Simulation summary

PET-OMAD-S+D3(BJ) (machine-learned potential) gives Hg2 Mg1 Se8 Zn5 (P3m1) a volume per atom of 24 Å3/atom.

HSE06+D3 predicts that B2 Br1 I5 (Pm) (pressure: 4 GPa) has a lowest optical-branch frequency at the BZ center (negative for an imaginary mode) of 42.33 cm^-1.

DFT-LDA predicts that Ag1 Ga1 Hg2 S1 Se3 (Cm) has an E_f of -0.3 eV/atom.

HSE06 hybrid DFT predicts that Li1 Mg1 P1 Pt1 (F4̄3m) has a calculated band gap of 0.0 eV.

MACE-MPA-0 (machine-learned potential) gives As2 Ba2 O1 Zn2 (I4/mmm) a modulus of rigidity (Hill average) of 18.81 GPa, a VRH Young's modulus of 47.41 GPa, an elastic tensor component C11 of 66.19 GPa, an elastic tensor component C12 of 52.67 GPa, an elastic tensor component C13 of 13.23 GPa and an elastic tensor component C33 of 38.16 GPa.

r2SCAN meta-GGA predicts that Ni2 Rh1 Sc1 (P4/mmm) (remark: without LO-TO splitting) has a maximum zone-center phonon frequency (no LO-TO splitting) of 272 cm^-1.

DFT (PBEsol) predicts that Cd1 Mg3 Te4 (P4̄m2) has a lowest optical-branch frequency at the BZ center (negative for an imaginary mode) of 34.98 cm^-1.

r2SCAN+D3(BJ) predicts that N1 Sb1 Se1 (P2₁/c) (remark: doubtful: it relaxed to a cell whose proportions differ from the given one's by over 8%) has a mean electronic dielectric constant ε_∞ of 5.383 and a zero-frequency electronic refractive index (directional average) of 2.320.